DFT results

freestanding Hf0.5Zr0.5O2 membrane with (110) faces and 8 cation layers, derived from the monoclinic P21/c polymorph, alternating Hf/Zr layers, coverage of 5 H2O per 38 Å² surface cell on each side
functional: one-shot HSE06 on r2SCAN+rVV10 orbitals and geometries
remark: not checked against measurements; some molecules are loosely bound and turn easily; sensitive to the arrangement of H; the k-mesh can miss a band edge
ionisation energy on the higher-vacuum-level side: 7.61 eV
IE (lower-E_vac face): 7.37 eV
electron affinity of the surface with the higher vacuum level: 1.91 eV
electron affinity χ at the face with the lower vacuum level: 1.67 eV
theoretical VBM–CBM gap (counting any surface states): 5.7 eV

freestanding HfO2 membrane with (010) faces and 6 cation layers, derived from the monoclinic P21/c polymorph, double-sided NH3 adsorption, 1 per side per 26 Å² cell
functional: one-shot HSE06 on r2SCAN+rVV10 orbitals and geometries
remark: this method missed its lab check; sensitive to the arrangement of H; the k-mesh can miss a band edge
IE from the bulk valence band edge (two-face mean): 7.39 eV

freestanding ZrO2 membrane with (-111) faces and 3 cation layers, derived from the monoclinic P21/c polymorph, double-sided H2O adsorption, 4 per side per 44 Å² cell
functional: one-shot HSE06 on r2SCAN+rVV10 orbitals and geometries
remark: this method missed its lab check; some molecules are loosely bound and turn easily; sensitive to the arrangement of H; the k-mesh can miss a band edge
ionization energy (IE) from the bulk VBM to the higher of the two faces' vacuum levels: 7.29 eV
ionisation energy from the bulk band edge (face with the lower vacuum level): 6.37 eV

free-standing Hf0.5Zr0.5O2 slab (parent phase: polar orthorhombic Pca21, orientation: (001), cation layers: 6), polar axis c, Hf and Zr in alternate planes, 1×2 cell, with 2 × (OH⁻ added on the positive face and H⁺ added on the negative face), doped with 2 Gd for Hf and 1 O vacancy per 53 Å² cell, dopants in the outermost cation layer at the polarization's positive face
functional: r2SCAN+rVV10
remark: not checked against measurements; includes a lasting rearrangement of the host; sensitive to the arrangement of H; the k-mesh can miss a band edge; 4f levels left out
ionisation energy of the positively polarised face: 6.50 eV
ionization energy of the negative polar surface: 5.52 eV
EA (positive polar face): 2.67 eV
depth of the conduction band minimum below the vacuum level of the negative polar face: 1.68 eV
theoretical VBM–CBM gap (counting any surface states): 3.8 eV

freestanding rutile-type TiO2 (P42/mnm) nanosheet with (001) faces and a thickness of 10 cation layers, biaxial strain ε = +2%, bare surfaces
functional: one-shot HSE06 on r2SCAN+rVV10 orbitals and geometries
remark: not checked against measurements; the k-mesh can miss a band edge
ionisation energy on the higher-vacuum-level side: 6.95 eV
IE (lower-E_vac face): 6.90 eV